Computed values

Formula  Space group  System  Theory  Remark  Nearest Cl–Ni separation [Å]  Distance from Cl to the nearest ideal Al lattice site (vacant) [Å]
Ni$_{3}$Al (trinickel aluminide)  No. 221  bound Cl–vacancy pair, with the vacancy on the Al site,, chlorine with 12 Ni in its first coordination shell  r2SCAN  run without spin, though r2SCAN would give the crystal moments  2.25  0.44